Simulation summary

| compound | system | method | remark | result |
|---|---|---|---|---|
| amorphous phase of In-Ga-Zn-O with 1:2:1 cation stoichiometry | Ga atom (neighbours O at 1.81, 1.86 and 1.88 Å; H at 1.58 Å; nearest metal In at 3.04 Å; 1.58 Å from the defect) at an O vacancy holding one H (charge -1; as H on metal; the missing O was bonded to 1 In and 2 Ga; nearest metals Ga at 1.9 Å, In at 2.5 Å, Ga at 2.7 Å, In at 3.0 Å and In at 3.6 Å) | HSE06 on r2SCAN geometries | such values missed their lab check; a learned potential made the glass; metals trap two of the electrons, and in HSE06 such forms are almost never as stable as charge +1; includes a lasting rearrangement of the glass | quadrupole coupling C_Q of ⁷¹Ga 23.5 MHz; field-gradient asymmetry η 0.57 |
| amorphous phase of In-Ga-Zn-O with 1:4:1 cation stoichiometry | Ga atom (bonded to 6 O; 2.80 Å from the defect) at interstitial H (charge -1; as a hydroxyl; nearest metals Ga at 2.4 Å, Ga at 2.4 Å, Ga at 2.4 Å, Ga at 2.5 Å and Ga at 2.8 Å) | HSE06 on r2SCAN geometries | such values missed their lab check; a learned potential made the glass; it may ionize in a larger cell; metals trap two of the electrons, and in HSE06 such forms are almost never as stable as charge +1 | quadrupole coupling C_Q of ⁷¹Ga -14.9 MHz |
| amorphous indium gallium oxide with an atomic In:Ga ratio of 1:5 | Ga atom (bonded to 5 O; 3.03 Å from the defect) at interstitial H (charge -1; as H on metal; nearest metals Ga at 1.6 Å, In at 2.5 Å, Ga at 3.0 Å, Ga at 3.2 Å and Ga at 3.5 Å) | LAK on r2SCAN geometries | such values missed their lab check; a learned potential made the glass; usually not the lowest form at this charge | quadrupole coupling C_Q of ⁷¹Ga 22.3 MHz |
| amorphous phase of In-Ga-Zn-O with 5:1:3 cation stoichiometry | Ga atom (bonded to 5 O; 3.87 Å from the defect) at an O vacancy holding two H (charge 0; as two H on metals; the missing O was bonded to 3 In and 1 Zn; nearest metals In at 1.9 Å, In at 2.5 Å, In at 2.5 Å, Zn at 2.6 Å and In at 3.6 Å) | r²SCAN | such values missed their lab check; a learned potential made the glass | quadrupole coupling C_Q of ⁷¹Ga -17.9 MHz; field-gradient asymmetry η 0.52 |
| amorphous indium gallium oxide with an atomic In:Ga ratio of 1:2 | Ga atom (bonded to 4 O; 2.23 Å from the defect) at an O vacancy (charge +2; the missing O was bonded to 1 In and 2 Ga; nearest metals Ga at 2.1 Å, In at 2.1 Å, Ga at 2.2 Å, Ga at 2.6 Å and Ga at 3.4 Å) | HSE06 on r2SCAN geometries | such values missed their lab check; a learned potential made the glass; includes a lasting rearrangement of the glass | quadrupole coupling C_Q of ⁷¹Ga 27.4 MHz |
| am-InGaZnO4 | Ga atom (neighbours O at 1.83, 1.84 and 1.86 Å; H at 1.59 Å; nearest metal Zn at 2.91 Å; 1.59 Å from the defect) at an O vacancy holding one H (charge -1; as H on metal; the missing O was bonded to 1 In, 1 Ga and 1 Zn; nearest metals Ga at 1.8 Å, Zn at 2.1 Å, In at 2.6 Å, Zn at 2.7 Å and Zn at 3.3 Å) | LAK on r2SCAN geometries | such values missed their lab check; a learned potential made the glass; it may ionize in a larger cell; metals trap two of the electrons, and in HSE06 such forms are almost never as stable as charge +1; includes a lasting rearrangement of the glass | quadrupole coupling C_Q of ⁷¹Ga -12.1 MHz; field-gradient asymmetry η 0.74 |
| am-Ga2O3 | Ga atom (bonded to 5 O at 1.90 to 1.97 Å) (the higher in coupling of 2 such), defect-free quenched configuration #2 | r²SCAN | such values missed their lab check; a learned potential made the glass | quadrupole coupling C_Q of ⁷¹Ga 17.3 MHz; field-gradient asymmetry η 0.63 |
| amorphous gallium zinc oxide with an atomic Ga:Zn ratio of 5:1 | Ga atom (bonded to 4 O at 1.82 to 1.88 Å) (the higher in coupling of 2 such), defect-free quenched configuration #1 | r2SCAN with semicore states | such values missed their lab check; a learned potential made the glass | quadrupole coupling C_Q of ⁷¹Ga 18.2 MHz |
| amorphous gallium zinc oxide with an atomic Ga:Zn ratio of 2:1 | Ga atom (bonded to 5 O at 1.85 to 2.08 Å), defect-free quenched configuration #1 | r²SCAN | such values missed their lab check; a learned potential made the glass | quadrupole coupling C_Q of ⁷¹Ga 15.3 MHz; field-gradient asymmetry η 0.67 |
| amorphous gallium zinc oxide with an atomic Ga:Zn ratio of 1:5 | Ga atom (bonded to 4 O; 3.62 Å from the defect) at interstitial H (charge +1; as a hydroxyl; nearest metals Zn at 2.4 Å, Zn at 2.4 Å, Zn at 2.6 Å, Zn at 2.8 Å and Zn at 2.8 Å) | HSE06 on r2SCAN geometries | such values missed their lab check; a learned potential made the glass; includes a lasting rearrangement of the glass | quadrupole coupling C_Q of ⁷¹Ga 19.4 MHz |
| amorphous phase of In-Ga-Zn-O with 1:3:2 cation stoichiometry | Ga atom (bonded to 4 O; 2.94 Å from the defect) at interstitial H (charge +1; as a hydroxyl; nearest metals Ga at 2.4 Å, Zn at 2.5 Å, Ga at 2.9 Å, In at 3.0 Å and In at 3.0 Å) | r²SCAN | such values missed their lab check; a learned potential made the glass | quadrupole coupling C_Q of ⁷¹Ga -15.0 MHz; field-gradient asymmetry η 0.23 |
| amorphous phase of In-Ga-Zn-O with 4:2:3 cation stoichiometry | Ga atom (neighbours O at 1.81, 1.84 and 1.85 Å; H at 1.63 Å; nearest metal Zn at 2.79 Å; 1.63 Å from the defect) at an O vacancy holding one H (charge +1; as H on metal; the missing O was bonded to 1 In, 1 Ga and 1 Zn; nearest metals Ga at 1.8 Å, In at 2.1 Å, Zn at 2.4 Å, In at 3.2 Å and Zn at 3.3 Å) | HSE06 on r2SCAN geometries | such values missed their lab check; a learned potential made the glass | quadrupole coupling C_Q of ⁷¹Ga -12.0 MHz; field-gradient asymmetry η 0.35 |
| amorphous In-Ga-Zn oxide (In:Ga:Zn = 2:3:1) | Ga atom (bonded to 4 O; 3.07 Å from the defect) at an O vacancy holding one H (charge -1; as H on metal; the missing O was bonded to 1 In and 2 Ga; nearest metals Ga at 1.6 Å, Ga at 2.2 Å, In at 2.5 Å, Ga at 2.7 Å and Ga at 3.5 Å) | r²SCAN | such values missed their lab check; a learned potential made the glass; it may ionize in a larger cell; metals trap two of the electrons, and in HSE06 such forms are almost never as stable as charge +1 | quadrupole coupling C_Q of ⁷¹Ga -25.9 MHz; field-gradient asymmetry η 0.82 |
| amorphous In-Ga-Zn oxide (In:Ga:Zn = 2:1:2) | Ga atom (bonded to 4 O at 1.83 to 1.86 Å), defect-free, quenched sample 2 | HSE06 on r2SCAN geometries | such values missed their lab check; a learned potential made the glass; the sign means little, as η is near 1 | quadrupole coupling C_Q of ⁷¹Ga 10.3 MHz |
| amorphous phase of In-Ga-Zn-O with 3:1:2 cation stoichiometry | Ga atom (bonded to 4 O; 3.88 Å from the defect) at an O vacancy (charge 0; the missing O was bonded to 3 In; nearest metals In at 1.8 Å, In at 1.8 Å, In at 2.1 Å, Ga at 3.6 Å and Zn at 3.7 Å) | LAK on r2SCAN geometries | such values missed their lab check; a learned potential made the glass | quadrupole coupling C_Q of ⁷¹Ga -17.0 MHz |
| amorphous In-Ga oxide (In:Ga = 1:1) | Ga atom (bonded to 4 O; 3.54 Å from the defect) at an O vacancy holding one H (charge +1; as H on metal; the missing O was bonded to 3 In; nearest metals In at 2.0 Å, In at 2.2 Å, In at 2.5 Å, Ga at 3.4 Å and In at 3.4 Å) | HSE06 on r2SCAN geometries | such values missed their lab check; a learned potential made the glass | quadrupole coupling C_Q of ⁷¹Ga 27.9 MHz |
| amorphous phase of In-Ga-Zn-O with 2:2:1 cation stoichiometry | Ga atom (with a share of the trapped electrons; neighbours O at 1.87, 1.89 and 1.94 Å; nearest metal In at 2.65 Å; 4.68 Å from the defect) at interstitial H (charge -1; as a hydroxyl; nearest metals Ga at 2.3 Å, In at 2.5 Å, In at 2.7 Å, In at 2.9 Å and Zn at 3.2 Å) | r²SCAN | such values missed their lab check; a learned potential made the glass; metals trap two of the electrons, and in HSE06 such forms are almost never as stable as charge +1 | quadrupole coupling C_Q of ⁷¹Ga -16.5 MHz; field-gradient asymmetry η 0.76 |
| amorphous phase of In-Ga-Zn-O with 1:3:6 cation stoichiometry | Ga atom (bonded to 4 O at 1.82 to 1.92 Å), defect-free quenched configuration #1 | HSE06 on r2SCAN geometries | such values missed their lab check; a learned potential made the glass | quadrupole coupling C_Q of ⁷¹Ga 27.7 MHz |
| amorphous gallium zinc oxide with an atomic Ga:Zn ratio of 1:1 | Ga atom (bonded to 5 O at 1.84 to 2.14 Å), defect-free quenched configuration #2 | r2SCAN with semicore states | such values missed their lab check; a learned potential made the glass | quadrupole coupling C_Q of ⁷¹Ga -14.8 MHz |
| amorphous indium gallium oxide with an atomic In:Ga ratio of 3:1 | Ga atom (bonded to 4 O; 3.73 Å from the defect) at interstitial H (charge -1; as H on metal; nearest metals In at 1.8 Å, In at 2.0 Å, Ga at 2.8 Å, In at 3.0 Å and Ga at 3.7 Å) | r²SCAN | such values missed their lab check; a learned potential made the glass; usually not the lowest form at this charge | quadrupole coupling C_Q of ⁷¹Ga -14.6 MHz; field-gradient asymmetry η 0.26 |
| amorphous In-Ga-Zn oxide (In:Ga:Zn = 3:1:1) | Ga atom (bonded to 4 O at 1.82 to 1.87 Å), defect-free, quenched sample 3 | HSE06 on r2SCAN geometries | such values missed their lab check; a learned potential made the glass | quadrupole coupling C_Q of ⁷¹Ga -12.0 MHz |